r2SCAN+D3(BJ)-ATM gives zinc indium selenide [No. 111] a calculated widest gap near the Fermi level of 1.419 eV and a calculated gap between filled and empty levels of 1.419 eV. Measurements on ZnIn2Se4 (defect chalcopyrite, I-4) find a band gap of 1.82 eV (photoelectric). vdW-DF-cx gives a sheet of PtS2 [Pbca] (3 layers) a calculated smallest direct gap of 1.594 eV. DFT-HSE06 gives a MgSn5Te6(010) slab [No. 12] (6.6 Å thick layer) (remark: doubtful: it includes the strain energy of another functional's geometry) a surface energy of 0.43 J/m². DFT-HSE06 gives La3SmN4 [No. 221] (remark: doubtful: the run may have ended in a false, metastable or unconverged electronic or spin state) a volume of 17.9 Å³ per atom. DFT-r2SCAN gives CrCo5 [No. 1] (remark: doubtful) a volume of 10.9 Å³ per atom. MACE-MPA-0 (machine-learned potential) gives Ta2RuFe3 [No. 194] a volume of 13.8 Å³ per atom. DFT-r2SCAN predicts that a neutral B interstitial in Rh2Ga5 [No. 2] (in the gallium-rich limit, using a cell of 28 atoms) has a formation energy of 2.09 eV. rev-vdW-DF2 gives the (010) surface of SnSi6C [Cm] (7.3 Å film) an electron affinity of 4.68 eV. r2SCAN+SOC gives a Hf2ZrN(100) slab [No. 65] (4.8 Å thick layer) a density of states within about 0.2 eV of the Fermi level of 1.096 states/eV per atom. DFT-PBEsol predicts that an AgCd2AlSe4(100) slab [No. 121] (9.0 Å thick layer) has a surface energy of 0.57 J/m². rev-vdW-DF2 predicts that Ba3Sr3BiSb2Cl3 [No. 8] (remark: doubtful: it includes the strain energy of another functional's geometry) has an energy of mixing from BaSrSbCl and BaSrBiCl in the R3m structure of 0.164 meV/atom. DFT-PBEsol gives an Al-for-Ni substitution (next to 6 Cu and 6 Ni) in CoNiCu2 [No. 156] (with 25% aluminum) a lattice constant a of 2.511 Å, a lattice constant c of 16.26 Å, a mean distance from the doped site to its 12 nearest neighbours of 2.538 Å and a change in volume per atom of 2.490 %. DFT-HSE06 predicts that a neutral Pd vacancy in a sheet of PdGeSe4 (36-atom cell) has a work function of 6.06 eV. DFT-r2SCAN gives FrRbCu2Te2 [No. 8] a shortest distance between two atoms of 2.524 Å. DFT-PBEsol predicts that a U2AsN2(11-20) slab [No. 164] (5.7 Å thick layer) has a density of states within about 0.2 eV of the Fermi level of 1.799 states/eV per atom, a spin polarisation near the Fermi level of 84.06 % and a largest spin moment on one atom of 1.086 μB. DFT-r2SCAN gives the (11-20) surface of BaPdGe2 [R-3m] (4.3 Å film) a mean distance to the nearest neighbour of 2.738 Å, a distance between the film's outermost nuclei of 2.339 Å and a shortest distance between two atoms of 2.514 Å. rev-vdW-DF2 predicts that an isolated sheet of WMo2Se6 [No. 8] (2-layer slab) (remark: doubtful) has an ionization potential of 5.27 eV. DFT-r2SCAN predicts that C substituting for O in LaNiO2 [P4/mmm] (1 in 16) (remark: doubtful) has a density of states within about 0.4 eV of the Fermi level of 0.128 states/eV per atom, a spin polarisation near the Fermi level of -37.70 %, a net spin moment of the cell of 2.323 μB and a largest spin moment on one atom of 0.958 μB. MACE-MPA-0 (machine-learned potential) gives IrPtNi2Si4 [Pm] a bulk modulus of 170 GPa. DFT-PBEsol gives a Cu2GaAsSe4(100) slab [No. 121] (5.7 Å thick layer) an electron affinity of 5.57 eV. DFT (LDA) predicts that a VPd2Cu(110) slab [No. 123] (9.6 Å thick layer) (remark: doubtful: it includes the strain energy of another functional's geometry) has a surface energy of 2.24 J/m². DFT-r2SCAN gives a neutral vanadium monovacancy (14-fold site) in Ti4V9 [No. 166] (supercell of 52 atoms) (remark: doubtful: a label or description may not fit the structure that was computed) a mean outward shift of the defect site's first shell of neighbours of -0.464 Å. MACE-MPA-0 (machine-learned potential) predicts that lanthanum yttriate [No. 187] has an elastic constant C44 of 21.86 GPa, a Poisson's ratio (Hill average) of 0.354, a longitudinal speed of sound in a polycrystal of 5.680 km/s, a transverse speed of sound in a polycrystal of 2.697 km/s and an elastic Debye temperature of 327.6 K. DFT-HSE06 predicts that the (110) surface of La2NSeF [C2/m] (15.1 Å film) has a surface energy of 0.82 J/m².